DFT results

Ag1 Co1 in P4/mmm was studied in DFT-PBEsol, where its reflectance at 589 nm equals 62.12 %, its refractive index at 589 nm equals 1.818, its extinction coefficient at 589 nm equals 3.355, its refractive index at 193 nm equals 1.184 and its extinction coefficient at 193 nm equals 1.537.

Within DFT-PBEsol, In2TiF6 in C2/m is found to have a reflectance at 589 nm of 17.64 %, a refractive index at 589 nm of 2.333, an extinction coefficient at 589 nm of 0.471, a refractive index at 193 nm of 1.279 and an extinction coefficient at 193 nm of 1.241.